## amorphous Al2O3 with 7.2 OH per nm², Al atom (bonded to 2 C and Cl, and to O of the surface) of intact adsorbed AlMe2Cl, coverage 0.90 per nm²
HSE06 ΔSCF on r²SCAN+rVV10 geometries results
remark: its lab check passed, but had no case like this; one small patch, and a learned potential made the glass; the surface is metastable, as it has a lower form; its calibration, in a metal, may not carry over; a bond of the surface opens
EB(Al 2p3/2) (adsorbate-free surface E_vac = 0, calibrated to one experimental line): 78.41 eV